| compound | symmetry | functional | result |
|---|---|---|---|
| Sc6InGa2N9 | P-31m, No. 162 | DFT-PBE | D_calc 5.296 g/cm3; average nearest-neighbor distance 2.204 Å; cell parameter a 5.535 Å; c-axis lattice parameter 7.682 Å; avg. distance from Ga to its 6 NNs 2.206 Å; avg. distance from In to its 6 NNs 2.290 Å |
| LiGaC | F-43m | DFT-PBEsol | D_calc 4.907 g/cm3 |
| B4SbP3 | P-43m, No. 215 | DFT-PBE | D_calc 4.045 g/cm3; average nearest-neighbor distance 2.030 Å; cell parameter a 4.731 Å; avg. distance from P to its 4 NNs 2.008 Å; avg. distance from Sb to its 4 NNs 2.183 Å |
| LaScBr4Cl2 | Pm, No. 6 | DFT-PBEsol | D_calc 4.098 g/cm3; average nearest-neighbor distance 2.780 Å; cell parameter a 7.928 Å; unit-cell edge length b 3.793 Å; c-axis lattice parameter 8.476 Å; lattice parameter β (conventional cell) 114.1 ° |
| MnIrGe2 | P6/mmm, No. 191 | DFT-PBEsol | D_calc 10.28 g/cm3; average nearest-neighbor distance 2.503 Å; cell parameter a 5.270 Å; c-axis lattice parameter 7.905 Å; avg. distance from Ir to its 10 NNs 2.596 Å |
| AgSb | P4/mmm, No. 123 | DFT-PBE | D_calc 8.315 g/cm3; average nearest-neighbor distance 3.159 Å; avg. distance from Ag to its 12 NNs 3.191 Å; avg. distance from Sb to its 12 NNs 3.191 Å |
| Rb2Cu2Ti2P3N | Fmm2, No. 42 | DFT-PBEsol | D_calc 3.746 g/cm3; average nearest-neighbor distance 2.326 Å; cell parameter a 7.646 Å; unit-cell edge length b 7.925 Å; c-axis lattice parameter 14.65 Å; avg. distance from N to its 4 NNs 2.094 Å |
| AlIn3Sb3As | R3m | DFT-PBEsol | D_calc 5.342 g/cm3; average nearest-neighbor distance 2.640 Å; cell parameter a 8.948 Å; c-axis lattice parameter 10.91 Å; avg. distance from In to its 4 NNs 2.771 Å; avg. distance from Al to its 4 NNs 2.641 Å |